Computed values

We ran r2SCAN on Hf2N5TiV2 [R3m, no. 160] and found that its near-Fermi-level density of states (DOS, window half-width ≈ 0.4 eV) is 0.529 states/eV per atom.